Simulation summary

With transition-state theory on rev-vdW-DF2//r²SCAN+rVV10 (no better than guessing on published processes), we obtain for the initial uptake of MoCl5 with no inhibitor on Ta(110) (clean) vs. a-SiO2 (4.1 OH nm⁻²) (P_prec = 10 Pa) (remark: this method missed its lab check on sticking probabilities; first steps on ideal surfaces, not a film's selectivity; one patch of a glass that a learned potential made; the slab has a lower form; this approach missed its lab check on selectivity; uptake on SiO2 may be too low; uptake on Ta(110) may be too high) a base-10 logarithm of the uptake rate on Ta(110) relative to SiO2 at 250 °C of 2.0, a base-10 logarithm of the uptake rate on Ta(110) relative to SiO2 at 400 °C of 2.5 and a base-10 logarithm of the uptake rate on Ta(110) relative to SiO2 at 550 °C of 2.8.